Relaxed structures from a DFT study of CH4 adsorbed on bare Au(111)

They can include metastable forms and reference structures, such as a clean host or a free molecule. Learned potentials proposed many of the starting structures, and made any amorphous part.

A slab (Au64CH4), relaxed in r2SCAN+rVV10 with the first 32 atoms held:
69
Lattice="11.5975 0 0 -5.7987 10.0437 0 0 0 24" pbc="T T F"
Au 0 1.674 5
Au 2.899 1.674 5
Au 5.799 1.674 5
Au 8.698 1.674 5
Au -1.45 4.185 5
Au 1.45 4.185 5
Au 4.349 4.185 5
Au 7.248 4.185 5
Au -2.899 6.696 5
Au 0 6.696 5
Au 2.899 6.696 5
Au 5.799 6.696 5
Au -4.349 9.207 5
Au -1.45 9.207 5
Au 1.45 9.207 5
Au 4.349 9.207 5
Au 1.45 0.837 7.367
Au 4.349 0.837 7.367
Au 7.248 0.837 7.367
Au 10.148 0.837 7.367
Au 0 3.348 7.367
Au 2.899 3.348 7.367
Au 5.799 3.348 7.367
Au 8.698 3.348 7.367
Au -1.45 5.859 7.367
Au 1.45 5.859 7.367
Au 4.349 5.859 7.367
Au 7.248 5.859 7.367
Au -2.899 8.37 7.367
Au 0 8.37 7.367
Au 2.899 8.37 7.367
Au 5.799 8.37 7.367
Au 2.843 0.032 9.719
Au 5.741 0.033 9.718
Au 8.643 0.033 9.717
Au 11.542 0.032 9.718
Au 1.393 2.542 9.718
Au 4.293 2.543 9.719
Au 7.192 2.543 9.719
Au 10.091 2.543 9.719
Au -0.056 5.052 9.717
Au 2.843 5.052 9.717
Au 5.742 5.054 9.719
Au 8.641 5.054 9.719
Au -1.507 7.566 9.717
Au 1.393 7.565 9.719
Au 4.294 7.565 9.717
Au 7.192 7.565 9.719
Au -0.081 1.72 12.104
Au 2.818 1.72 12.105
Au 5.716 1.721 12.106
Au 8.617 1.721 12.105
Au -1.532 4.23 12.104
Au 1.368 4.231 12.102
Au 4.268 4.23 12.105
Au 7.167 4.231 12.104
Au -2.982 6.742 12.105
Au -0.086 6.739 12.095
Au 2.823 6.739 12.095
Au 5.718 6.742 12.105
Au -4.43 9.253 12.105
Au -1.531 9.253 12.104
Au 1.368 9.257 12.097
Au 4.268 9.252 12.103
H 0.482 6.974 15.027
H 2.26 7.013 15.029
H 1.337 8.533 15.05
C 1.359 7.502 15.403
H 1.358 7.486 16.491

A slab (Au64CH4), relaxed in r2SCAN+rVV10 with the first 32 atoms held:
69
Lattice="11.5975 0 0 -5.7987 10.0437 0 0 0 24" pbc="T T F"
Au 0 1.674 5
Au 2.899 1.674 5
Au 5.799 1.674 5
Au 8.698 1.674 5
Au -1.45 4.185 5
Au 1.45 4.185 5
Au 4.349 4.185 5
Au 7.248 4.185 5
Au -2.899 6.696 5
Au 0 6.696 5
Au 2.899 6.696 5
Au 5.799 6.696 5
Au -4.349 9.207 5
Au -1.45 9.207 5
Au 1.45 9.207 5
Au 4.349 9.207 5
Au 1.45 0.837 7.367
Au 4.349 0.837 7.367
Au 7.248 0.837 7.367
Au 10.148 0.837 7.367
Au 0 3.348 7.367
Au 2.899 3.348 7.367
Au 5.799 3.348 7.367
Au 8.698 3.348 7.367
Au -1.45 5.859 7.367
Au 1.45 5.859 7.367
Au 4.349 5.859 7.367
Au 7.248 5.859 7.367
Au -2.899 8.37 7.367
Au 0 8.37 7.367
Au 2.899 8.37 7.367
Au 5.799 8.37 7.367
Au 2.842 0.033 9.719
Au 5.74 0.034 9.718
Au 8.643 0.034 9.717
Au 11.542 0.033 9.718
Au 1.393 2.543 9.719
Au 4.293 2.544 9.718
Au 7.192 2.544 9.719
Au 10.091 2.544 9.719
Au -0.056 5.053 9.717
Au 2.843 5.053 9.717
Au 5.742 5.055 9.719
Au 8.641 5.055 9.719
Au -1.507 7.566 9.718
Au 1.393 7.565 9.719
Au 4.294 7.566 9.718
Au 7.192 7.565 9.719
Au -0.081 1.721 12.104
Au 2.817 1.722 12.105
Au 5.716 1.723 12.105
Au 8.617 1.723 12.104
Au -1.532 4.232 12.105
Au 1.368 4.233 12.104
Au 4.268 4.232 12.106
Au 7.166 4.233 12.104
Au -2.982 6.744 12.105
Au -0.085 6.741 12.098
Au 2.821 6.741 12.098
Au 5.718 6.744 12.106
Au -4.431 9.255 12.105
Au -1.532 9.254 12.104
Au 1.367 9.26 12.094
Au 4.268 9.254 12.103
H 1.332 8.952 15.02
H 0.736 7.277 15.069
H 2.485 7.599 15.055
C 1.519 7.952 15.414
H 1.522 7.985 16.503

A slab (Au64CH4), relaxed in rev-vdW-DF2 with the first 32 atoms held:
69
Lattice="11.688 0 0 -5.844 10.1221 0 0 0 24.1872" pbc="T T F"
Au 0 1.687 5.039
Au 2.922 1.687 5.039
Au 5.844 1.687 5.039
Au 8.766 1.687 5.039
Au -1.461 4.218 5.039
Au 1.461 4.218 5.039
Au 4.383 4.218 5.039
Au 7.305 4.218 5.039
Au -2.922 6.748 5.039
Au 0 6.748 5.039
Au 2.922 6.748 5.039
Au 5.844 6.748 5.039
Au -4.383 9.279 5.039
Au -1.461 9.279 5.039
Au 1.461 9.279 5.039
Au 4.383 9.279 5.039
Au 1.461 0.844 7.424
Au 4.383 0.844 7.424
Au 7.304 0.844 7.424
Au 10.227 0.844 7.424
Au 0 3.374 7.424
Au 2.922 3.374 7.424
Au 5.844 3.374 7.424
Au 8.766 3.374 7.424
Au -1.461 5.905 7.424
Au 1.461 5.905 7.424
Au 4.383 5.905 7.424
Au 7.304 5.905 7.424
Au -2.922 8.435 7.424
Au 0 8.435 7.424
Au 2.922 8.435 7.424
Au 5.844 8.435 7.424
Au 2.865 0.032 9.793
Au 5.789 0.032 9.793
Au 8.71 0.032 9.794
Au 11.631 0.032 9.794
Au 1.405 2.562 9.794
Au 4.327 2.562 9.794
Au 7.249 2.562 9.794
Au 10.171 2.561 9.794
Au -0.056 5.091 9.793
Au 2.866 5.093 9.794
Au 5.787 5.093 9.794
Au 8.71 5.091 9.793
Au -1.517 7.623 9.793
Au 1.406 7.624 9.793
Au 4.327 7.623 9.794
Au 7.247 7.624 9.793
Au -0.081 1.732 12.197
Au 2.841 1.733 12.197
Au 5.763 1.732 12.197
Au 8.685 1.732 12.196
Au -1.542 4.263 12.195
Au 1.381 4.262 12.197
Au 4.302 4.263 12.196
Au 7.224 4.262 12.197
Au -3.006 6.791 12.188
Au -0.078 6.792 12.189
Au 2.842 6.794 12.197
Au 5.762 6.794 12.197
Au -4.464 9.324 12.196
Au -1.542 9.326 12.19
Au 1.38 9.323 12.196
Au 4.302 9.324 12.197
H -2.527 6.991 15.285
H -0.736 6.989 15.322
H -1.63 8.541 15.338
C -1.638 7.499 15.683
H -1.661 7.474 16.779

A slab (Au64CH4), relaxed in vdW-DF2 with the first 32 atoms held:
69
Lattice="12.3119 0 0 -6.1559 10.6624 0 0 0 25.4784" pbc="T T F"
Au 0 1.777 5.308
Au 3.078 1.777 5.308
Au 6.156 1.777 5.308
Au 9.234 1.777 5.308
Au -1.539 4.443 5.308
Au 1.539 4.443 5.308
Au 4.617 4.443 5.308
Au 7.694 4.443 5.308
Au -3.078 7.109 5.308
Au 0 7.109 5.308
Au 3.078 7.109 5.308
Au 6.156 7.109 5.308
Au -4.617 9.774 5.308
Au -1.539 9.774 5.308
Au 1.539 9.774 5.308
Au 4.617 9.774 5.308
Au 1.539 0.889 7.821
Au 4.617 0.889 7.821
Au 7.694 0.889 7.821
Au 10.773 0.889 7.821
Au 0 3.554 7.821
Au 3.078 3.554 7.821
Au 6.156 3.554 7.821
Au 9.234 3.554 7.821
Au -1.539 6.22 7.821
Au 1.539 6.22 7.821
Au 4.617 6.22 7.821
Au 7.694 6.22 7.821
Au -3.078 8.886 7.821
Au 0 8.886 7.821
Au 3.078 8.886 7.821
Au 6.156 8.886 7.821
Au 3.014 0.037 10.309
Au 6.099 0.036 10.31
Au 9.176 0.036 10.313
Au 12.251 0.036 10.313
Au 1.479 2.701 10.313
Au 4.557 2.701 10.313
Au 7.635 2.701 10.313
Au 10.713 2.699 10.313
Au -0.059 5.362 10.309
Au 3.018 5.366 10.313
Au 6.095 5.366 10.313
Au 9.174 5.363 10.309
Au -1.599 8.031 10.312
Au 1.483 8.032 10.31
Au 4.557 8.031 10.312
Au 7.631 8.033 10.309
Au -3.179 7.158 12.847
Au -0.085 7.157 12.848
Au -1.633 9.837 12.846
Au -0.093 1.83 12.866
Au 2.982 1.834 12.867
Au 6.064 1.833 12.864
Au 9.142 1.83 12.864
Au -1.632 4.498 12.862
Au 1.447 4.494 12.867
Au 4.523 4.497 12.864
Au 7.601 4.495 12.864
Au 2.987 7.163 12.867
Au 6.06 7.163 12.867
Au -4.709 9.827 12.864
Au 1.445 9.827 12.862
Au 4.524 9.828 12.866
H -2.517 7.555 16.067
H -0.738 7.592 16.07
H -1.659 9.114 16.055
C -1.639 8.09 16.43
H -1.641 8.1 17.52
